Computed values

compound & space group & case & functional & remark & result \\
\hline
Ta2NbMo8 & C2/m & (100)-oriented surface, 7.8 Å slab & r2SCAN & - & density of states within about 0.2 eV of the Fermi level 0.996 states/eV per atom \\
Sc2Pd2Sn & P4/mbm & lead substitutional on tin, 1 in every 6 substituted & r²SCAN+SOC & doubtful: it includes the strain energy of another functional's geometry & substitution energy 0.46 eV \\